Calculated properties

* bilayer of α-In2Se3 (fourfold side down) in AbBcA AcCbA stacking, sites lettered from the bottom, anions in capitals: HSE06-D3(BJ) on r2SCAN+rVV10 geometries (remark: not checked against measurements; a layer's own planes slip at some shifts, so it may keep its form only by symmetry; sensitive to the layer spacing, which this method didn't relax) energy relative to AbBcA BaAcB stacking 150.82 meV per unit cell